Simulation summary

[PBEsol] NaBO2 in R-3c: total magnetic moment per atom = 0.0 Bohr magnetons per atom
[HSE06] K2BaSnTe4 in I-42m: theoretical energy gap = 1.6 eV
[PBE] UScBi2 in R-3m: heat of formation = -0.3 eV per atom
[r²SCAN+U+rVV10] BeWCl5 in C2/m: mean atomic volume = 26 Å^3/atom
[PBE] LiGdCl4 in I41/a: volumetric mass density = 3.61 g/cm^3, energy relative to the most stable decomposition products = 26 meV per atom, cohesive energy E_c = 3.99 eV per atom
[r²SCAN+rVV10] AlOF in Pmmn: mean atomic volume = 10 Å^3/atom
[r²SCAN] CaB2C in R-3m: volumetric mass density = 2.60 g/cm^3, energy relative to the most stable decomposition products = 156 meV per atom, cohesive energy E_c = 5.78 eV per atom, density of states at the Fermi level = 0.32 per eV per atom
[PBE] Tm3Pd4Zn4 in Immm: rigidity modulus = 20 GPa, modulus of elasticity = 56 GPa
[a learned potential, which relaxed it where DFT didn't] Rb3CuSnO5 in P21/m: volume of the structure optimised with an ML potential alone = 18.81 Å^3/atom, MLIP formation energy of the MLIP-relaxed structure = -1.536 eV per atom, ML-potential energy above competing phases at the potential's own optimised structure = 23 meV per atom
[r²SCAN+D3] Mg(OH)2·H2O in Cc: volumetric mass density = 2.23 g/cm^3, energy relative to the most stable decomposition products = 48 meV per atom
[optB86b-vdW] SnF2 in I4mm: heat of formation = -2.3 eV per atom [experimental value: SnF2 (C2/c): formation enthalpy -648.5 kJ/mol (298.15 K)]
[G0W0@r²SCAN, before the exciton] LuYAl2O6 in Pmn21: theoretical G0W0 band gap without excitonic effects = 8.70 eV